Computed values

## tetragonal Cs<sub>2</sub>SeI<sub>4</sub> [I4/mmm], ε<sub>biax</sub> = +2.4% in the (001) plane, all other strains zero
PBEsol results
E<sub>strained</sub> − E<sub>unstrained</sub>: 2.700 meV per atom
average of the two in-plane principal stresses (tension taken as positive): 0.348 GPa

## 3R beta-CuCNS [R3m], ε_[11-20] = +2%, uniaxial
r2SCAN results
E<sub>strained</sub> − E<sub>unstrained</sub>: 0.781 meV per atom
uniaxial stress (tension positive): 0.736 GPa

## hexagonal AgKF<sub>2</sub> [P6<sub>3</sub>/mmc], ε<sub>biax</sub> = +3% in the (11-20) plane, all other strains zero
vdW-DF-cx results
E<sub>strained</sub> − E<sub>unstrained</sub>: 9.065 meV per atom
average of the two in-plane principal stresses (tension taken as positive): 2.755 GPa

## tetragonal Cu<sub>2</sub>SrO<sub>2</sub> [I4<sub>1</sub>/amd], ε_[110] = -0.8%, uniaxial
rigid-ion Morse (force field) results
remark: doubtful: it relaxed to a cell whose proportions differ from the given one's by over 8%
E<sub>strained</sub> − E<sub>unstrained</sub>: 0.132 meV per atom
uniaxial stress (tension positive): -0.380 GPa

## monoclinic dicopper tin trisulfide, under uniaxial strain of +1% in the [001] direction, other dimensions fixed
MACE-MPA-0+D3(BJ) (machine-learned potential) results
E<sub>strained</sub> − E<sub>unstrained</sub>: 0.646 meV per atom
uniaxial stress (tension positive): 1.055 GPa

## β-MoSi2 [P6222], +2.4% biaxial strain in the (10-10) plane, other dimensions held
r2SCAN results
E<sub>strained</sub> − E<sub>unstrained</sub>: 25.58 meV per atom
average of the two in-plane principal stresses (tension taken as positive): 12.10 GPa

## monoclinic ordered GaAs<sub>0.5</sub>Sb<sub>0.5</sub> [Cm], ε_[100] = -3%, uniaxial
PET-OMat-S (machine-learned potential) results
E<sub>strained</sub> − E<sub>unstrained</sub>: 7.535 meV per atom
uniaxial stress (tension positive): -2.993 GPa

## rhombohedral AlInMgO<sub>4</sub> [R3m], ε_[0001] = +3%, uniaxial
MS0 results
E<sub>strained</sub> − E<sub>unstrained</sub>: 6.484 meV per atom
uniaxial stress (tension positive): 6.221 GPa

## orthorhombic InSc<sub>2</sub>YN<sub>4</sub> [Cmmm], +1% (001) biaxial strain
WC results
E<sub>strained</sub> − E<sub>unstrained</sub>: 2.755 meV per atom
average of the two in-plane principal stresses (tension taken as positive): 3.929 GPa

## tetragonal ordered Mg<sub>0.5</sub>Cd<sub>0.5</sub>S [P-4m2], -3.6% (001) biaxial strain
mBEEF results
E<sub>strained</sub> − E<sub>unstrained</sub>: 12.30 meV per atom
average of the two in-plane principal stresses (tension taken as positive): -2.133 GPa

## chalcopyrite copper aluminum disulfide, under uniaxial strain of +3% in the [001] direction, other dimensions fixed
r2SCAN results
E<sub>strained</sub> − E<sub>unstrained</sub>: 6.246 meV per atom
uniaxial stress (tension positive): 3.582 GPa

## TiVSi [P4/nmm], -2% uniaxial strain along [100]
MACE-MPA-0 (machine-learned potential) results
E<sub>strained</sub> − E<sub>unstrained</sub>: 0.177 meV per atom
uniaxial stress (tension positive): -0.318 GPa

## monoclinic H<sub>2</sub>CdO<sub>2</sub>, +3% (001) biaxial strain
BEEF-vdW results
E<sub>strained</sub> − E<sub>unstrained</sub>: 2.515 meV per atom
average of the two in-plane principal stresses (tension taken as positive): 1.419 GPa

## ScGaZnO4 [R3m], -0.75% biaxial strain in the (0001) plane
LDA results
E<sub>strained</sub> − E<sub>unstrained</sub>: 1.269 meV per atom
average of the two in-plane principal stresses (tension taken as positive): -2.507 GPa

## tetragonal ordered Mg<sub>0.5</sub>Zn<sub>0.5</sub>S [I-42d], ε_[110] = +1%, uniaxial
r2SCAN results
E<sub>strained</sub> − E<sub>unstrained</sub>: 0.462 meV per atom
uniaxial stress (tension positive): 0.699 GPa

## rhombohedral Ga<sub>2</sub>In<sub>3</sub>P<sub>4</sub>Sb [R3m], ε<sub>biax</sub> = +1.6% in the (0001) plane, all other strains zero
HSE06 results
E<sub>strained</sub> − E<sub>unstrained</sub>: 6.045 meV per atom
average of the two in-plane principal stresses (tension taken as positive): 2.316 GPa

## In5NP3As [Imm2], -3% uniaxial strain along [100]
r2SCAN results
E<sub>strained</sub> − E<sub>unstrained</sub>: 6.755 meV per atom
uniaxial stress (tension positive): -3.013 GPa

## tetragonal ZnHg<sub>2</sub>Cd<sub>2</sub>S<sub>5</sub> [I-4m2], -1% (001) biaxial strain
PBEsol results
E<sub>strained</sub> − E<sub>unstrained</sub>: 0.796 meV per atom
average of the two in-plane principal stresses (tension taken as positive): -0.541 GPa

## Al2NP [Pmn21], +2% biaxial strain in the (001) plane, other dimensions held
PBEsol results
E<sub>strained</sub> − E<sub>unstrained</sub>: 11.19 meV per atom
average of the two in-plane principal stresses (tension taken as positive): 5.971 GPa

## zinc-blende cadmium telluride [F-43m], +1.12% shear, axes [001] and [110]
PET-MAD-S 1.6+D3(BJ) (machine-learned potential) results
E<sub>strained</sub> − E<sub>unstrained</sub>: 0.140 meV per atom
stress in shear: 0.148 GPa

## orthorhombic Cu<sub>2</sub>SiO<sub>3</sub> [Cmc2<sub>1</sub>], ε<sub>biax</sub> = +1.6% in the (100) plane, all other strains zero
PET-MAD-S 1.6+D3(BJ) (machine-learned potential) results
E<sub>strained</sub> − E<sub>unstrained</sub>: 5.637 meV per atom
average of the two in-plane principal stresses (tension taken as positive): 5.031 GPa

## orthorhombic NiTiGe [Pnma], +1.5% (001) biaxial strain
r2SCAN+rVV10 results
E<sub>strained</sub> − E<sub>unstrained</sub>: 5.584 meV per atom
average of the two in-plane principal stresses (tension taken as positive): 4.293 GPa

## hexagonal ordered GaTe<sub>0.5</sub>Se<sub>0.5</sub> [P-6m2], ε_[11-20] = -1.2%, uniaxial
vdW-DF2 results
E<sub>strained</sub> − E<sub>unstrained</sub>: 0.814 meV per atom
uniaxial stress (tension positive): -0.695 GPa

## L12 Co<sub>3</sub>Ti, -1.2% (110) biaxial strain
PET-OMat-S (machine-learned potential) results
E<sub>strained</sub> − E<sub>unstrained</sub>: 3.685 meV per atom
average of the two in-plane principal stresses (tension taken as positive): -4.484 GPa